DFT results

## clean (100) surface of CoO, reaction Co* + TaCl5(g) → [1 Ta in Co's place, with 3 Cl adsorbed]* + CoCl2(g) at a top Co atom (originally bonded to 5 O), in-plane supercell area: 1.42 nm2
r2SCAN+rVV10 results
remark: not checked against measurements; a structure isn't fully relaxed
reaction energy of the conversion: -2.67 eV

## amorphous SiO₂ with 1.4 free OH groups per square nanometre, reaction Si* + 2 BF3(g) → [2 B in Si's place, with 2 F adsorbed]* + SiF4(g) at a top Si atom (originally bonded to 4 O), in-plane supercell area: 1.45 nm2
ωB97M-V//r2SCAN+rVV10 results
remark: not checked against measurements; a state may be metastable; one patch of a glass that a learned potential made; the site is in a strained three-membered ring; the surface is metastable, as it has a lower form
reaction energy of the conversion: -2.44 eV

## bare m-ZrO₂(-111) surface, reaction Zr* + 2 Zn(CH3)2(g) → [2 Zn in Zr's place]* + Zr(CH3)4(g) at a top Zr atom (originally bonded to 6 O), in-plane supercell area: 1.33 nm2
HSE06-D3(BJ)//r2SCAN+rVV10 results
remark: not checked against measurements
reaction energy of the conversion: 4.77 eV

## clean (100) surface of NiO, reaction Ni* + B(CH3)3(g) → [1 B in Ni's place, with 1 CH3 adsorbed]* + Ni(CH3)2(g) at a top Ni atom (originally bonded to 5 O), in-plane supercell area: 1.38 nm2
rev-vdW-DF2//r2SCAN+rVV10 results
remark: not checked against measurements; another spin state is close in energy
reaction energy of the conversion: 1.03 eV

## bare anatase TiO2(101), reaction Ti* + 2 BBr3(g) → [2 B in Ti's place, with 2 Br adsorbed]* + TiBr4(g) at a top Ti atom (originally bonded to 5 O), 1.55 nm² cell
HSE06-D3(BJ)//r2SCAN+rVV10 results
remark: not checked against measurements
reaction energy of the conversion: -3.07 eV

## adsorbate-free rutile-type GeO₂(110), reaction Ge* + WF6(g) → [1 W in Ge's place, with 2 F adsorbed]* + GeF4(g) at a top Ge atom (originally bonded to 5 O), in-plane supercell area: 1.43 nm2
RPBE//r2SCAN+rVV10 results
remark: not checked against measurements; sensitive to the slab's thickness
reaction energy of the conversion: -0.14 eV

## clean Sc₂O₃(111) surface of the bixbyite phase, reaction Sc* + TiF4(g) → [1 Ti in Sc's place, with 1 F adsorbed]* + ScF3(g) at a top Sc atom (originally bonded to 5 O), in-plane supercell area: 1.67 nm2
rev-vdW-DF2//r2SCAN+rVV10 results
remark: not checked against measurements
reaction energy of the conversion: -0.08 eV

## bare Cu2O(111), reaction Cu* + NbCl5(g) → [1 Nb in Cu's place, with 4 Cl adsorbed]* + CuCl(g) at a top Cu atom (originally bonded to 1 O), 1.24 nm² cell
rev-vdW-DF2//r2SCAN+rVV10 results
remark: not checked against measurements; a state may be metastable; another spin state is close in energy; its electronic state is in doubt
reaction energy of the conversion: -2.19 eV